When a P dopant on a Nb site in ferroelectric lithium niobate is calculated with r²SCAN (remark: this charge state isn't settled), the minimum P–O interatomic distance in charge state -2 is 1.64 Å and the magnitude of the P displacement from its lattice site for defect charge -2 is 0.35 Å.